DFT results

| compound | symmetry | functional | lattice thermal conductivity in r2SCAN with dispersion forces at 300 K in the best direction [W/(m K)] |
|---|---|---|---|
| AlGeSe3 | P-31m | r2SCAN+rVV10 | 8.8 |